DFT results

adsorbed layer of B atoms on Ir(100), A = 1.19 nm² by rev-vdW-DF2 (remark: the surface itself rearranges) → eΦ at an adsorbate coverage of 15.9 per nm² 5.20 eV, q_Bader per adsorbate (average, 15.9 nm⁻²) 0.35 e, eΦ at an adsorbate coverage of 20.1 per nm² 5.06 eV, q_Bader per adsorbate (average, 20.1 nm⁻²) 0.32 e, eΦ at an adsorbate coverage of 23.5 per nm² 5.02 eV, q_Bader per adsorbate (average, 23.5 nm⁻²) 0.13 e
W (tungsten) [Im-3m, No. 229], free-standing 1.12 nm thick (110) film, 5 atomic layers thick, top surface covered by an ordered fluorine overlayer at 7 atoms nm⁻² by PBEsol on rescaled r2SCAN geometries (remark: this method missed its lab check on elements' work functions) → WF (avg. of top and bottom faces) 5.02 eV
PtAl [P213, No. 198], free-standing 4.88 nm thick (100) film, 40 atomic planes, top and bottom Al/Pt-terminated and truncated 0.92 Å above the next Al/Pt plane by PBEsol on rescaled r2SCAN geometries (remark: this method missed its lab check on elements' work functions) → WF 4.58 eV
OsSi (osmium monosilicide) [Pm-3m, No. 221], free-standing 2.91 nm thick (110) film, 14-atomic-layer-thick film by r2SCAN (remark: this method missed its lab check on elements' work functions) → WF 5.08 eV
Ta2N (ditantalum nitride) [P-3m1, No. 164], free-standing 1.24 nm thick (10-10) film, atomic layers: 14, termination: Ta on both faces, as-cut spacing to next Ta layer: 0.89 Å by RPBE on rescaled r2SCAN geometries (remark: this method missed its lab check on elements' work functions) → WF 4.09 eV
surface formed by adsorbing 3.5 N per nm² on clean NiSi(010) (Miller indices in the Pnma cell whose shortest axis is b), cell area 1.13 nm² by rev-vdW-DF2//r2SCAN+rVV10 (remark: a rebuilt layer, which a real surface needn't reach; the starting surface has a lower form) → work function (WF) 4.91 eV, work-function difference, modified minus unmodified surface 0.04 eV
Ni2Al3 [P-3m1, No. 164], free-standing 0.47 nm diameter [10-10] nanowire, 9-atom Al5Ni4 repeat unit by RPBE on rescaled r2SCAN geometries (remark: this method missed its lab check on elements' work functions; partly reconstructed from the ideal cut) → WF 4.09 eV
W2N (ditungsten nitride) [I41/amd, No. 141], free-standing 1.13 nm thick (101) film, 18-atomic-layer slab, W-terminated on both sides, each cut 0.94 Å above the next N/W layer by RPBE on rescaled r2SCAN geometries (remark: this method missed its lab check on elements' work functions) → WF 4.20 eV